- trigonal CaCu₂S₂ (space group P3̄m1): DD-RSH-CAM calculated VBM–CBM gap 2.96 eV
- orthorhombic MnPd₅ (space group Cmmm): MVS calculated VBM–CBM gap 0.00 eV
- YInN2 (space group Pmn21): TPSSh calculated VBM–CBM gap 1.76 eV
- monoclinic YScO₄ (space group Cm): DFT (PBEsol) calculated VBM–CBM gap 3.56 eV
- tetragonal ordered CdS₀.₂₅Se₀.₇₅ (space group P4̄m2): DSH calculated VBM–CBM gap 2.07 eV
- cubic barium aluminum tantalate (space group Fm3̄m), ε_[001] = +0.5%, uniaxial: WC calculated VBM–CBM gap 3.57 eV
- orthorhombic Zr₂Ag₃Ge (space group Pmm2), with the lattice vectors of Zr₂Zn₃Ge: HSE12s calculated VBM–CBM gap 0.00 eV
- tetragonal Hf₅Cd (space group P4/mmm): optB88-vdW calculated VBM–CBM gap 0.00 eV
- rhombohedral ordered PbSe₀.₈Te₀.₂ (space group R3̄m), +2% (0001) biaxial strain: r2SCAN meta-GGA calculated VBM–CBM gap 0.56 eV
- tetragonal NiPtAl₂ (space group P4/mmm), +1.6% strain along the [001] axis, no transverse cell relaxation: DFT-LDA calculated VBM–CBM gap 0.00 eV
- tetragonal MgAs₂ (space group I4₁22): HSE06 hybrid DFT calculated VBM–CBM gap 1.50 eV
- tetragonal bismuth oxyselenide (space group I4/mmm): HSE06 hybrid DFT calculated VBM–CBM gap 1.23 eV
- Zn4S2SeTe (space group P3m1): r2SCAN meta-GGA calculated VBM–CBM gap 0.81 eV
- Ti3W2V (space group P4/mmm): r2SCAN+SOC (remark: not the ground state; doubtful) calculated VBM–CBM gap 0.00 eV
- double perovskite strontium aluminum tantalate (space group Fm3̄m), at a pressure of 8 GPa: DD-PBE0 calculated VBM–CBM gap 5.80 eV
- Ba3Sr3P3ICl2 (space group Cm): HSE06 hybrid DFT calculated VBM–CBM gap 2.17 eV
- CrAs2 (space group C2/m), +4.5% uniaxial strain along [001], other dimensions held: HSE06 hybrid DFT calculated VBM–CBM gap 0.00 eV
- MoAgPt (space group I4mm), on the lattice of MoRhPt: HSE06 hybrid DFT calculated VBM–CBM gap 0.00 eV
- wurtzite CdS (space group P63mc): HSE06 hybrid DFT calculated VBM–CBM gap 2.23 eV; vs measured: band gap 2.41 eV (wurtzite, 300 K)
- tetragonal ordered Mg₀.₂₅Zn₀.₇₅ZrRh (space group I4mm): HSE06 hybrid DFT calculated VBM–CBM gap 0.00 eV
- monoclinic ordered InTe₀.₅Se₀.₅ (space group Cm), ε_[010] = +3%, uniaxial: HSE06+D3 calculated VBM–CBM gap 0.93 eV
- orthorhombic V₂AlZn₅ (space group C222): WC calculated VBM–CBM gap 0.00 eV
- NaCl-type magnesium selenide, -2.25% strain along the [111] axis, no transverse cell relaxation: HSE06 hybrid DFT calculated VBM–CBM gap 2.54 eV; vs measured: unstrained MgSe (zincblende, F-43m): band gap 4.0 eV
- orthorhombic InBSb₂ (space group Pmm2): PBEsol+SOC calculated VBM–CBM gap 0.00 eV